DFT results

According to HSE06-D3(BJ)//r2SCAN+rVV10 with a ωB97M-V cluster correction, the reaction SiHCl(g) → SiHCl* (addition to dangling bonds; the Si atom bridges the two sites) at the two atoms of one dimer (bare Si and bare Si) on 2×1-reconstructed Si(001) with all other surface sites terminated by Cl (simulation cell of area 2.36 nm²) (remark: not checked against measurements) has a reaction energy (from the separated reactants to the product) of -3.04 eV.
At the r2SCAN meta-GGA level, a Zn atom (bonded to 4 O at 1.91 to 2.10 Å) in amorphous indium-zinc oxide (1:1 In:Zn) (melt-quench model no. 2, without defects) (remark: such values missed their lab check; a learned potential made the glass) shows a quadrupole coupling C_Q of ⁶⁷Zn of -21.6 MHz and a field-gradient asymmetry η of 0.87.
According to transition-state theory on r2SCAN+rVV10, the reaction HfCl4 → HfCl3* + Cl* at a full inhibitor layer of aniline (bound by aniline → C6H6N* + H*; 4.5 per nm²) on bare C54-TiSi2(001) (1.57 nm² cell, gas at 10 Pa) (remark: not checked against measurements; from a constrained structure, not a true saddle; the inhibitors move aside, over an unknown barrier; the slab has a lower form; the top may be a constrained point on the way into the layer; with estimated vibrations) has a log10 of the prefactor of the reaction from the adsorbed state in s⁻¹ (250 °C) of 13.5 and a log10 of the rate constant of the reaction from the adsorbed state in s⁻¹ (250 °C) of -11.7.
At the B2GP-PLYP-D3(BJ)//ωB97X-D3(BJ) level, the gas-phase dissociative ionization e⁻ + GeMe3(iPr) → GeMe3 + iPr⁺ + 2 e⁻ (remark: not checked against measurements) shows a thermochemical threshold energy at 0 K of 10.48 eV.